- AcPd2Si2 (#139), (103) slab: DFT (r2SCAN) surface energy per unit area 1.03 J/m2
- 21 µm of 3C-BN, doped to 2e15 cm⁻³: Band-to-band tunnelling model with HSE06 gap and PBE momentum matrix elements (remark: an upper limit) log10 tunneling leakage at breakdown -20 A/cm²
- H in Zr-doped W (8 ppm Zr, 280 °C): DFT-PBE activation energy for migration 0.159 eV, binding energy to the trap 0.268 eV
- InAs: InAs with 4 As added, in charge state +1, structure b6c2d9: PBEsol energy relative to the initial configuration 0.74 eV
- LuHfCu4 (#123): DFT (r2SCAN) (remark: the magnetic order is undecided) net magnetic moment μ 0.04 Bohr magnetons per atom
- Ra2BaZrO5 (#99): DFT (r2SCAN) net magnetic moment μ 0.00 Bohr magnetons per atom
- Ho2IrPt (#123): DFT (r2SCAN) ρ_calc 14.84 g cm⁻³, energy relative to the most stable decomposition products 32 meV atom⁻¹, electronic DOS g(EF) 0.43 per eV per atom
- Pd2SBr2 (I41/amd): DFT-PBEsol mean atomic volume 28.7 Å³ per atom
- La5Ni2Rh3 (Immm): r2SCAN+rVV10 work function Φ for the most stable facet and termination 2.48 eV
- Sb in Ge(001) under −1.5% strain exposed to As at Δμ_As = −0.4 eV: DFT (r2SCAN) surface free energy 0.753 J/m2, clearing threshold in Δμ -0.700 eV, distance to the nearest phase boundary 0.30 eV, energy of the segregated relative to the unsegregated state -1.77 eV
- YRhSi3 (#107), spin-unpolarized: DFT (r2SCAN) formation energy -0.80 eV/atom
- cotunnite-type CaH2 (#62): r2SCAN+rVV10 ρ_calc 2.00 g cm⁻³, cohesive energy per atom 2.99 eV/atom; vs expt.: density 1.9 g/cm³ (distorted PbCl2 type), cohesive energy 2.75 eV per atom